First-principles data

When CuAlP$_{2}$S$_{6}$ [No. 5] is calculated with r2SCAN+rVV10, the energy of formation is -0.53 eV/atom.